First-principles data

Calculations on HfZrS4 (space group C2/m, monoclinic) with PBE0@PBE yield a theoretical VBM–CBM gap of 2.30 eV.